| Compound | Space group | Theory | r2SCAN average energy separation of spin-split bands at the Fermi level [meV] |
|---|---|---|---|
| HfMoNi6 | P-6m2, #187 | r²SCAN with spin-orbit coupling | 21 |
| MgHg3 | Imm2, #44 | r²SCAN with spin-orbit coupling | 45 |
| SnTa2Se4 | R3m, #160 | r²SCAN with spin-orbit coupling | 72 |
| PbTaS2 | P-6m2, #187 | r²SCAN with spin-orbit coupling | 125 |